(11$\bar{2}$0) ordered AlP$_{0.5}$Sb$_{0.5}$ surface (space group No. 156), thickness t = 8.2 Å by PBE+D3(BJ) (remark: doubtful: it includes the strain energy of another functional's geometry) → surface energy 0.67 J/m²
ordered Ga$_{0.5}$Al$_{0.5}$P$_{0.25}$As$_{0.75}$ (space group No. 115) by GGA-PBEsol → calculated widest gap near the Fermi level 1.123 eV, calculated gap between filled and empty levels 1.123 eV